Computed values

Q: What does PET-OMat-S+D3(BJ) (machine-learned potential) give for lithium indium telluride (LiInTe₂) [R3m, rhombohedral] (+2% biaxial strain parallel to (0001), zero out-of-plane strain)?
A: The energy relative to the unstrained cell is 5.321 meV/atom and the mean in-plane stress, positive in tension is 1.296 GPa.

Q: What does MACE-MPA-0 (machine-learned potential) give for MnFe2 [C2/m] (-2.4% uniaxial strain along [001]) (remark: doubtful)?
A: The volume is 10.5 Å³ per atom.